We ran r²SCAN+rVV10 on rutile-type zirconia (space group P42/mnm, No. 136) and found that its density is 5.33 g/cm³, its energy above competing phases is 74 meV/atom and its cohesive energy is 7.62 eV/atom. Experiment gives ZrO2 (phase not stated) a density of 5.8 g/cm³ (fused material) and a cohesive energy of 7.573 eV per atom (heats of formation).
We ran r²SCAN on a (111) slab of CaB6 (calcium hexaboride) (space group Pm-3m, No. 221) and found that its adsorption energy of whole NH3 in r2SCAN is -0.87 eV.